Within TASK, BaSnF₆(001) (space group Fm3̄m) (4.5 Å film) is found to have a CBM depth below vacuum of 0.93 eV.
Within r2SCAN, Si substituting for Ge in Ti5Ge3 (space group P63/mcm) (1 in 12) is found to have a lattice parameter a of 7.539 Å, a length of lattice vector c of 5.192 Å, a ⟨d⟩ from the doped site to its 11 NNs of 2.731 Å and a volume change per atom of -0.359 %.
Within HSE06, a neutral Ir-on-Sc antisite in Sc2IrBiO8 (space group Cmmm) (24-atom cell) (remark: not the ground state) is found to have a theoretical maximum gap around the Fermi energy of 0.472 eV, a theoretical E$_{LUMO}$ − E$_{HOMO}$ of 0.130 eV, a total spin magnetic moment of the cell of 2 μ_B and a maximum spin magnetic moment on a single atom of 0.958 μ_B.
In$_{4}$GaB$_{2}$As$_{7}$ (space group #44) was studied in PBEsol, where its theoretical E$_{LUMO}$ − E$_{HOMO}$ equals 0.000 eV.
A (110) surface slab of WCu$_{4}$Al$_{3}$ intermetallic (roughly 8 Å in thickness, outermost Al sites occupied by Pt) was studied in optB86b-vdW, where its density of states within about 0.2 eV of the Fermi energy equals 0.481 states/eV per atom.
Within PBEsol, CdHg$_{2}$Se$_{2}$Te (space group #8) is found to have a theoretical E$_{LUMO}$ − E$_{HOMO}$ of 0.000 eV.
Within PBEsol, the (11$\bar{2}$0) surface plane of KUF$_{6}$ (potassium uranium fluoride) (space group #148) (film thickness 11.5 Å) is found to have a CBM depth below vacuum of 5.66 eV.
The (110) surface plane of Sr$_{2}$Ca intermetallic (space group #139) (film thickness 8.7 Å) was studied in PET-MAD-S 1.6 (machine-learned potential), where its E$_{surf}$ equals 0.42 J/m^2.
Within HSE06, a neutral copper monovacancy (VCu) (next to 4 Ag, 2 Al and 6 Cu) in Ag$_{6}$Cu$_{5}$Al intermetallic (space group #38) (36-atom host supercell, chemical potentials taken from the elemental phases) (remark: doubtful: it includes the strain energy of another functional's geometry) is found to have an energy of formation of 0.80 eV.
A substitutional molybdenum atom (MoGe) (site 2 of 2) in 4H-germanium (1 of 32 replaced) was studied in PBEsol, where its total spin magnetic moment of the cell equals 1.998 μ_B and its maximum spin magnetic moment on a single atom equals 1.284 μ_B.
A neutral Ge interstitial in Ba5Ge2Bi (space group I4/mcm) (32-atom cell) was studied in HSE06, where its density of states within about 0.4 eV of the Fermi energy equals 0.324 states/eV per atom.
Within r2SCAN, neutral interstitial hydrogen (H$_{i}$) in Sc$_{6}$ZnBi$_{2}$ intermetallic (space group #189) (27-site supercell) is found to have a largest atomic shift in the host crystal of 0.087 Å.
Within HSE06, the (010) surface plane of InAl$_{2}$As$_{3}$ (indium aluminum arsenide) (space group #31) (film thickness 12.4 Å) is found to have a theoretical direct band gap of 1.967 eV.
Ag substituting for Zn in CaScZn4 (space group F-43m) (1 in 16) was studied in HSE06, where its density of states within about 0.4 eV of the Fermi energy equals 0.424 states/eV per atom.
An arsenic substitutional on sulfur (AsS) (next to 2 La, 3 Tl and 1 Y) in LaYTl$_{2}$S$_{4}$ (lanthanum yttrium thallium sulfide) (space group #10) (1 of 16 replaced) was studied in PBEsol (remark: doubtful: the moment doesn't fit the electron count, so bands are partly filled on this k-mesh), where its total spin magnetic moment of the cell equals 0.664 μ_B and its maximum spin magnetic moment on a single atom equals 0.182 μ_B.
The (100) surface plane of PdAu$_{4}$Ag$_{3}$ intermetallic (space group #139) (film thickness 10.1 Å) was studied in HSE12s, where its theoretical band gap equals 0.00 eV.